First-principles data

Interstitial H (charge 0; as H on metal; nearest metals Zn at 1.8 Å, Zn at 1.8 Å, Zn at 1.9 Å, Zn at 2.8 Å and In at 3.2 Å) in a-In-Zn-O (cation ratio In:Zn = 1:2) was studied in HSE06 on r²SCAN geometries (remark: not checked against measurements; a learned potential made the glass; this form is never the stable one in HSE06), where its second-moment width √M_2 of the full In, Ga and H ESR hyperfine envelope equals 16.5 mT, its standard deviation of the full EPR spectrum due to In, Ga and H hyperfine splittings excluding the largest-contributing nucleus equals 6.5 mT and its participation ratio (PR) of the spin density as a fraction of a roughly 160-atom cell equals 0.051.